Nb1 S8 Sn3 (P3m1), bromine atom occupying a sulfur lattice site (site 3 of 8), 1 out of 24 | rVV10 | density of states within about 0.4 eV of the Fermi energy: 0.334 states/eV per atom
Zr3TiSb2As2 (P3m1), neutral Ti-on-Sb antisite (next to 3 Ti and 3 Zr), 32-atom cell | r2SCAN+SOC | density of states within about 0.4 eV of the Fermi energy: 0.584 states/eV per atom
Cm₃CdO₄ (R-3m) | PBEsol+U (remark: doubtful) | density of states within about 0.4 eV of the Fermi energy: 0.312 states/eV per atom
L10 TaIr | r²SCAN | density of states within about 0.4 eV of the Fermi energy: 0.709 states/eV per atom
Bi3 Sb1 Y4 (P2/c) | HSE06 (remark: doubtful) | density of states within about 0.4 eV of the Fermi energy: 0.091 states/eV per atom
Br10 Cl2 Cs3 Ir2 Rb1 (Pmm2) | PBEsol | density of states within about 0.4 eV of the Fermi energy: 0.650 states/eV per atom | near-EF spin polarization: -32.02 % | largest atomic spin magnetic moment: 0.488 Bohr magnetons | mixing energy relative to Cs₂IrClBr₅ and Rb₂IrClBr₅ in the I4mm structure: 0.520 meV per atom
Cu4 Si2 Ti3 (P-62m), neutral titanium-on-copper antisite defect (12-fold site), supercell size: 27 atoms | r2SCAN+rVV10 | density of states within about 0.4 eV of the Fermi energy: 0.577 states/eV per atom
SrCuIn3 (I4mm), La substituting for Sr, 1 in 5 | r²SCAN | density of states within about 0.4 eV of the Fermi energy: 0.372 states/eV per atom
Ag2 La3 Sr1 Zn2 (Cm) | PBEsol | density of states within about 0.4 eV of the Fermi energy: 0.952 states/eV per atom
Al1 Mg1 Zr2 (P4/mmm), neutral aluminum vacancy, supercell size: 36 atoms | PBEsol | density of states within about 0.4 eV of the Fermi energy: 0.862 states/eV per atom
Au8 Ca3 Sn3 (P-1), neutral calcium vacancy (next to 11 Au and 5 Sn), supercell size: 28 atoms | HSE06 | density of states within about 0.4 eV of the Fermi energy: 0.333 states/eV per atom
Ir1 Pt3 Si4 (Pm), silver atom occupying a platinum lattice site (site 3 of 3), 8.33% Ag doping | PBEsol | density of states within about 0.4 eV of the Fermi energy: 0.229 states/eV per atom
EuPd5 (Cmmm) | optPBE-vdW | density of states within about 0.4 eV of the Fermi energy: 2.082 states/eV per atom | near-EF spin polarization: 63.07 % | largest atomic spin magnetic moment: 6.425 Bohr magnetons
Zr2Ti6Si7Ge (Cm), neutral Si vacancy (site 2 of 5), 32-atom cell | HSE06 | density of states within about 0.4 eV of the Fermi energy: 0.392 states/eV per atom
C15 ZrMo₂ | N12-SX | density of states within about 0.4 eV of the Fermi energy: 0.392 states/eV per atom
Ag1 Cu6 (R-3), indium atom occupying a silver lattice site, 1 out of 4 | r2SCAN+SOC | density of states within about 0.4 eV of the Fermi energy: 0.281 states/eV per atom